First-principles data

Crystal & Case & Method & Remark & Result \\
\hline
reaction cyclo[CCHCHCHCH]* → CHCHCHCHC* on Ru/Si-terminated CsCl-type RuSi(110) & - & RPBE//rev-vdW-DF2 & - & E_TS − E_IS, with the adsorbed reactant as initial state 1.38 eV \\
a-InGaZnO4 (cooling rate 3 K/ps) & O atom (bonded to 1 In and 2 Ga; 3.94 Å from the defect) at interstitial H (charge -1; as a hydroxyl; nearest metals Ga at 2.4 Å, In at 2.5 Å, In at 2.8 Å, In at 3.2 Å and Zn at 3.3 Å) & r2SCAN meta-GGA & not checked against measurements; a learned potential made the glass; it may ionize in a larger cell; metals trap two of the electrons, and in HSE06 such forms are almost never as stable as charge +1; includes a lasting rearrangement of the glass; without the cell's charged background, about 0.2 eV higher per unit of positive charge; with the core hole its sign may differ & initial-state ΔBE(O 1s) vs. the O mean in the defect-free film -0.60 eV; initial-state contribution to the O 1s binding energy shift, referenced to the same atom with no defect present -0.03 eV \\